NiPt6Al [P4/mmm], (112) surface; r²SCAN; surface energy γ 1.71 J/m2
Al2BeO4 [Fd-3m], (100) facet; r²SCAN; surface energy γ 1.69 J/m2
B8Pb2Sc3Ta2 [P-6m2]; r²SCAN; average volume per atom 12.6 Å³/atom
AlCaLi2LuMgN4 [P2_1/m]; r²SCAN; bulk modulus B_0 126 GPa
Li8Te3S [I4/mmm]; r²SCAN; ρ 3.09 g/cc; cohesive energy 3.11 eV/atom
ScZr2C3 [C2/m]; r²SCAN; shear modulus of elasticity 136 GPa; elastic modulus (E) 335 GPa
Ta4Te2Tl [I4/mmm]; r²SCAN; ρ 11.42 g/cc; cohesive energy 5.68 eV/atom; D(E_F) 0.586 per eV per atom
GeHf3O8 [I-42m]; HSE; calculated minimum direct band gap 6.57 eV
CaLa2O12W2Y2 [C2/m]; r²SCAN; bulk modulus B_0 135 GPa
Al2O6W [P4_2/mnm]; HSE; calculated E_g 3.05 eV
Be2C3Si2 [P-4m2]; r²SCAN; ρ 2.98 g/cc; cohesive energy 5.94 eV/atom
K2Zr3Pd9P7 [P-6], (10-10) surface; r²SCAN; surface energy γ 0.83 J/m2
BeSnP2 [Pna21], (010) surface, slab: large; the study of adsorption in HSE06+D4 (starting from r²SCAN+rVV10's structures); HSE06-D4 adsorption energy of CO -0.69 eV
Co9Ge7Sn4 [R-3m]; r²SCAN; calculated E_g 0.00 eV
YSnO2F [P4/nmm]; r²SCAN; net spin moment 0.00 Bohr magnetons per atom
Ba2CuInO3Te [P4/nmm], (001) facet; r²SCAN; surface energy γ 0.69 J/m2